According to transition-state theory on r2SCAN+rVV10 (no better than guessing on published processes), the initial uptake of bis(ethylcyclopentadienyl)ruthenium after the inhibitor aniline (100 Pa; a full layer wherever it stays) on uncovered Ru(0001) vs. NH2/NH-terminated amorphous Si3N4 (4.3 and 4.3 per nm² respectively) (precursor at 10 Pa) (remark: this method missed its lab check on sticking probabilities; first steps on ideal surfaces, not a film's selectivity; one patch of a glass that a learned potential made; the slab has a lower form; this approach missed its lab check on selectivity; uptake on Ru(0001) may be too high; uptake on Si3N4 is rough) has a log10 uptake rate on Ru(0001) minus log10 uptake rate on Si3N4 at 150 °C of 24.2, a log10 uptake rate on Ru(0001) minus log10 uptake rate on Si3N4 at 250 °C of 20.6 and a log10 uptake rate on Ru(0001) minus log10 uptake rate on Si3N4 at 350 °C of 18.1.